Simulation summary

LAK on r2SCAN geometries predicts that a Zn atom (bonded to 4 O; 2.48 Å from the defect) at interstitial H (charge +1; as a hydroxyl; nearest metals Zn at 2.4 Å, Zn at 2.5 Å, Zn at 2.7 Å, In at 3.1 Å and Ga at 3.4 Å) in amorphous InGaZnO4 of low density (5.53 g/cm³) (remark: such values missed their lab check; a learned potential made the glass; includes a lasting rearrangement of the glass) has a QCC C_Q for Zn-67 of 17.6 MHz.